Computed values

r2SCAN predicts that Ta replacing Si at the (112)[1-10] STGB in C11b MoSi2 (substituting for Si on the boundary plane, one solute atom per 0.82 nm²) (remark: not checked against measurements; the solute relaxes over 1 Å off that site) has a segregation energy from substitutional solution in the MoSi2 bulk (negative when the solute is bound) of -2.15 eV.